According to LAK on r2SCAN geometries, an O atom (bonded to 3 In and 1 Ga; 3.13 Å from the defect) at interstitial H (charge -1; as H on metal; nearest metals In at 1.9 Å, In at 2.2 Å, Ga at 2.9 Å, Zn at 2.9 Å and In at 3.1 Å) in amorphous In-Ga-Zn oxide (In:Ga:Zn = 10:1:1) (remark: such values missed their lab check; a learned potential made the glass; usually not the lowest form at this charge) has a quadrupole coupling C_Q of ¹⁷O of -3.54 MHz. According to HSE06 on r2SCAN geometries, an O atom (bonded to 3 In and 1 Zn at 2.01 to 2.23 Å) in amorphous In-Ga-Zn oxide (In:Ga:Zn = 5:1:6) (defect-free, quenched sample 7) (remark: such values missed their lab check; a learned potential made the glass) has a quadrupole coupling C_Q of ¹⁷O of -2.35 MHz. At the r²SCAN level, an O atom (bonded to 2 In and 1 Ga; 3.81 Å from the defect) at interstitial H (charge -1; as a hydroxyl; nearest metals In at 2.5 Å, Ga at 2.7 Å, In at 2.8 Å, In at 2.8 Å and Ga at 2.9 Å) in amorphous In-Ga-O with In:Ga = 2:1 (remark: such values missed their lab check; a learned potential made the glass; it may ionize in a larger cell; metals trap two of the electrons, and in HSE06 such forms are almost never as stable as charge +1; includes a lasting rearrangement of the glass) shows a quadrupole coupling C_Q of ¹⁷O of 5.43 MHz and a field-gradient asymmetry η of 0.25. According to LAK on r2SCAN geometries, an O atom (bonded to 2 In and 1 Ga; 3.33 Å from the defect) at interstitial H (charge -1; as H on metal; nearest metals Ga at 1.7 Å, In at 2.3 Å, Ga at 2.9 Å, Ga at 3.2 Å and In at 3.3 Å) in amorphous In-Ga oxide (In:Ga = 3:1) (remark: such values missed their lab check; a learned potential made the glass; usually not the lowest form at this charge) has a quadrupole coupling C_Q of ¹⁷O of 4.03 MHz. According to r²SCAN, an O atom (bonded to 4 Zn at 1.95 to 2.06 Å) in amorphous In-Zn oxide (In:Zn = 1:5) (defect-free, quenched sample 5) (remark: such values missed their lab check; a learned potential made the glass) has a quadrupole coupling C_Q of ¹⁷O of -2.92 MHz and a field-gradient asymmetry η of 0.74. According to HSE06 on r2SCAN geometries, an O atom (bonded to 1 In and 4 Zn; 3.29 Å from the defect) at an O vacancy (charge +2; the missing O was bonded to 4 Zn; nearest metals Zn at 1.8 Å, Zn at 1.9 Å, Zn at 2.0 Å, Zn at 2.1 Å and Zn at 3.0 Å) in amorphous In-Zn oxide (In:Zn = 1:3) (remark: such values missed their lab check; a learned potential made the glass) has a quadrupole coupling C_Q of ¹⁷O of 1.81 MHz. At the LAK on r2SCAN geometries level, an O atom (bonded to 1 In and 2 Ga; 3.60 Å from the defect) at an O vacancy (charge 0; the missing O was bonded to 2 In and 2 Ga; nearest metals In at 1.8 Å, Ga at 2.1 Å, Ga at 2.1 Å, In at 2.6 Å and Ga at 3.3 Å) in amorphous In-Ga-O with In:Ga = 1:2 (remark: such values missed their lab check; a learned potential made the glass) shows a quadrupole coupling C_Q of ¹⁷O of 4.66 MHz. At the r²SCAN level, an O atom (bonded to 2 Ga and 1 Zn; 3.87 Å from the defect) at an O vacancy with one H 3.5 Å away (charge -1; as H on metal; the missing O was bonded to 1 In and 2 Ga; the metals nearest to the vacant site are In at 1.5 Å, Ga at 1.7 Å, In at 2.6 Å, Ga at 2.9 Å and Ga at 3.2 Å) in a-InGaZnO (In:Ga:Zn = 1:2:1) (remark: such values missed their lab check; a learned potential made the glass; metals trap two of the electrons, and in HSE06 such forms are almost never as stable as charge +1) shows a quadrupole coupling C_Q of ¹⁷O of 5.33 MHz and a field-gradient asymmetry η of 0.68. At the r²SCAN level, an O atom (bonded to 1 In, 1 Ga and 1 Zn; 3.03 Å from the defect) at an O vacancy (charge +2; the missing O was bonded to 3 Ga; nearest metals Ga at 1.7 Å, Ga at 2.3 Å, Ga at 2.3 Å, Ga at 3.4 Å and Ga at 3.6 Å) in amorphous In-Ga-Zn oxide (In:Ga:Zn = 1:4:1) (remark: such values missed their lab check; a learned potential made the glass) shows a quadrupole coupling C_Q of ¹⁷O of 4.92 MHz and a field-gradient asymmetry η of 0.56. At the LAK on r2SCAN geometries level, an O atom (bonded to 2 In and 2 Zn; 3.07 Å from the defect) at an O vacancy holding two H (charge +2; as one H on metal and a hydroxyl; the missing O was bonded to 1 Ga and 3 Zn; nearest metals Zn at 1.9 Å, Zn at 2.0 Å, Zn at 2.3 Å, Ga at 3.1 Å and Zn at 3.4 Å) in a-InGaZnO (In:Ga:Zn = 2:1:3) (remark: such values missed their lab check; a learned potential made the glass) shows a quadrupole coupling C_Q of ¹⁷O of 2.76 MHz. According to LAK on r2SCAN geometries, an O atom (bonded to 3 Ga; 3.73 Å from the defect) at interstitial H (charge -1; as H on metal; nearest metals Ga at 1.6 Å, Ga at 2.8 Å, Ga at 2.9 Å, Ga at 3.0 Å and Ga at 3.2 Å) in amorphous Ga2O3 (remark: such values missed their lab check; a learned potential made the glass; usually not the lowest form at this charge) has a quadrupole coupling C_Q of ¹⁷O of 3.64 MHz. At the r²SCAN level, an O atom (bonded to 3 Ga at 1.81 to 1.99 Å) in amorphous In-Ga oxide (In:Ga = 1:5) (defect-free, quenched sample 4) (remark: such values missed their lab check; a learned potential made the glass; the sign means little, as η is near 1) shows a quadrupole coupling C_Q of ¹⁷O of 5.49 MHz and a field-gradient asymmetry η of 0.91. At the LAK on r2SCAN geometries level, an O atom (bonded to 3 In and 1 Ga; 2.91 Å from the defect) at interstitial H (charge -1; as H on metal; nearest metals Ga at 1.7 Å, In at 1.9 Å, In at 2.3 Å, Zn at 3.2 Å and Ga at 3.5 Å) in a-InGaZnO (In:Ga:Zn = 3:1:2) (remark: such values missed their lab check; a learned potential made the glass; usually not the lowest form at this charge; the sign means little, as η is near 1) shows a quadrupole coupling C_Q of ¹⁷O of 2.46 MHz. According to LAK on r2SCAN geometries, an O atom (bonded to 2 Ga and 2 Zn; to 1 Ga and 2 Zn without the defect; 1.67 Å from the defect) at an O vacancy holding one H (charge +1; as H on metal; the missing O was bonded to 2 Ga and 1 Zn; nearest metals Ga at 1.6 Å, Ga at 2.0 Å, Zn at 2.5 Å, Zn at 3.1 Å and Zn at 3.3 Å) in amorphous Ga-Zn-O with Ga:Zn = 1:1 (remark: such values missed their lab check; a learned potential made the glass) has a quadrupole coupling C_Q of ¹⁷O of 1.85 MHz. At the HSE06 on r2SCAN geometries level, an O atom (bonded to 2 In and 1 Ga; 3.20 Å from the defect) at an O vacancy (charge +2; the missing O was bonded to 4 In; nearest metals In at 2.3 Å, In at 2.4 Å, In at 2.6 Å, In at 2.7 Å and Ga at 3.3 Å) in a-InGaZnO (In:Ga:Zn = 3:2:1) (remark: such values missed their lab check; a learned potential made the glass; the structure isn't a minimum in HSE06) shows a quadrupole coupling C_Q of ¹⁷O of 5.89 MHz. According to LAK on r2SCAN geometries, an O atom (bonded to 2 In and 1 Ga; 3.42 Å from the defect) at an O vacancy (charge 0; the missing O was bonded to 3 Ga; nearest metals Ga at 1.4 Å, Ga at 1.9 Å, Ga at 2.3 Å, In at 3.4 Å and Ga at 3.7 Å) in amorphous In-Ga-O with In:Ga = 1:1 (remark: such values missed their lab check; a learned potential made the glass) has a quadrupole coupling C_Q of ¹⁷O of 5.38 MHz. According to HSE06 on r2SCAN geometries, an O atom (bonded to 2 Ga and 1 Zn; to 1 In, 2 Ga and 1 Zn without the defect; 1.61 Å from the defect) at interstitial H (charge +1; as a hydroxyl; nearest metals Zn at 2.4 Å, Zn at 2.4 Å, Zn at 2.5 Å, Ga at 2.6 Å and Zn at 2.6 Å) in a-InGaZnO (In:Ga:Zn = 1:3:6) (remark: such values missed their lab check; a learned potential made the glass) has a quadrupole coupling C_Q of ¹⁷O of 4.69 MHz. At the r²SCAN level, an O atom (of a hydroxyl; neighbours In at 2.10 Å (which has 6 O), Zn at 2.11 Å (4 O), Zn at 2.43 Å (5 O); H at 0.968 Å; 0.97 Å from the defect) at interstitial H (charge +1; as a hydroxyl; nearest metals Zn at 2.5 Å, In at 2.6 Å, Zn at 2.6 Å, Zn at 2.6 Å and In at 3.0 Å) in amorphous In-Zn-O with In:Zn = 1:2 (remark: such values missed their lab check; a learned potential made the glass; includes a lasting rearrangement of the glass) shows a quadrupole coupling C_Q of ¹⁷O of -6.52 MHz and a field-gradient asymmetry η of 0.43. At the HSE06 on r2SCAN geometries level, an O atom (bonded to 2 In, 1 Ga and 1 Zn; 3.64 Å from the defect) at an O vacancy holding one H (charge +1; as H on metal; the missing O was bonded to 2 In and 1 Ga; nearest metals Ga at 1.7 Å, In at 2.4 Å, In at 2.6 Å, In at 3.3 Å and In at 3.6 Å) in amorphous In-Ga-Zn oxide (In:Ga:Zn = 4:1:1) (remark: such values missed their lab check; a learned potential made the glass) shows a quadrupole coupling C_Q of ¹⁷O of -1.92 MHz. According to LAK on r2SCAN geometries, an O atom (bonded to 3 In and 1 Zn; 3.66 Å from the defect) at an O vacancy holding two H (charge +2; as one H on metal and a hydroxyl; the missing O was bonded to 1 Ga and 2 Zn; nearest metals Ga at 1.9 Å, Zn at 2.0 Å, Zn at 2.5 Å, Ga at 3.3 Å and Zn at 3.4 Å) in a-InGaZnO (In:Ga:Zn = 1:1:2) (remark: such values missed their lab check; a learned potential made the glass) has a quadrupole coupling C_Q of ¹⁷O of -2.00 MHz. According to LAK on r2SCAN geometries, an O atom (neighbours Zn at 1.94 Å (which has 4 O), Zn at 2.02 Å (4 O), Zn at 2.07 Å (4 O), Zn at 2.10 Å (4 O), Zn at 2.28 Å (5 O); 2.67 Å from the defect) at interstitial H (charge -1; as H on metal; nearest metals Zn at 1.7 Å, Zn at 1.8 Å, Zn at 2.8 Å, Zn at 3.3 Å and Zn at 3.4 Å) in amorphous Ga-Zn-O with Ga:Zn = 1:5 (remark: such values missed their lab check; a learned potential made the glass; usually not the lowest form at this charge) has a quadrupole coupling C_Q of ¹⁷O of 1.42 MHz and a field-gradient asymmetry η of 0.56. According to r²SCAN, an O atom (bonded to 2 Ga and 1 Zn at 1.85 to 2.05 Å) in amorphous Ga-Zn-O with Ga:Zn = 2:1 (quenched, defect-free, sample ID 3) (remark: such values missed their lab check; a learned potential made the glass; the sign means little, as η is near 1) has a quadrupole coupling C_Q of ¹⁷O of -4.75 MHz and a field-gradient asymmetry η of 0.91. According to r²SCAN, an O atom (bonded to 2 In and 1 Ga at 2.09 Å) in a-InGaZnO (In:Ga:Zn = 2:3:1) (quenched, defect-free, sample ID 4) (remark: such values missed their lab check; a learned potential made the glass) has a quadrupole coupling C_Q of ¹⁷O of 4.26 MHz and a field-gradient asymmetry η of 0.30. At the LAK on r2SCAN geometries level, an O atom (bonded to 4 In; 2.92 Å from the defect) at interstitial H (charge -1; as H on metal; nearest metals In at 1.8 Å, In at 2.3 Å, In at 2.7 Å, In at 3.0 Å and Ga at 3.2 Å) in a-InGaZnO (In:Ga:Zn = 3:1:1) (remark: such values missed their lab check; a learned potential made the glass; usually not the lowest form at this charge) shows a quadrupole coupling C_Q of ¹⁷O of -1.43 MHz.